Calculated properties

According to r2SCAN+rVV10, the reaction C10H23OSi* + H2 → C10H24OSi + H* at a full inhibitor layer of (dimethylamino)dimethyl(octyl)silane (bound by SiMe2(nOct)(NMe2) + H* → SiC10H23* + C2H7N; 2.7 per nm²) on a-Al2O3 (7.2 OH/nm²) (1.11 nm² periodic slab model) (remark: crowded by its periodic images; one patch of a glass that a learned potential made; the slab has a lower form) has a QTAIM charge of the reacting Al atom at the transition state of 2.58 e and a QTAIM charge of the reacting O atom at the transition state of -1.54 e.
According to r2SCAN+rVV10, the reaction Ru(EtCp)2 → C14H17Ru* + H* (by C-H scission; Ru(EtCp)2 = bis(ethylcyclopentadienyl)ruthenium) at a full inhibitor layer of aniline (bound by aniline → C6H6N* + ½ H2; 4.3 per nm²), less one molecule per cell, on NiAl(110) (clean surface) (0.92 nm² periodic slab model) has a QTAIM charge of the reacting Al atom at the transition state of 1.89 e, a QTAIM charge of the reacting C atom at the transition state of -0.39 e and a QTAIM charge of the reacting H atom at the transition state of -0.21 e.